ScZn₂SbO₆ (R3) was studied in LDA, where its electron band mass equals 0.33 m_0. RbAuSe (Cmcm) (using the CsAuSe cell parameters) was studied in PBEsol, where its electron band mass equals 0.45 m_0. Within PBEsol, CdY₂SiO₆ (R3̄) is found to have an electron band mass of 0.46 m_0. CsNaK₂I₄ (P2/m) was studied in PBEsol, where its electron band mass equals 0.33 m_0.